Calculated properties

According to r2SCAN+rVV10, a single Ir adatom on Ir(111) at an N coverage of 0.25 ML (remark: not checked against measurements; the search for paths was incomplete; a lower route may have been missed; the added element's arrangement is assumed) has a lowest hopping diffusion barrier of 0.892 eV.